We ran DFT-r2SCAN on calcium metavanadate in C2/m, No. 12 and found that its avg. distance from V to its 5 NNs is 1.821 angstrom.